Ba2MgB2S6 (C2/m) by PET-MAD-S 1.6 (machine-learned potential) → mean atomic volume 23 Å³ per atom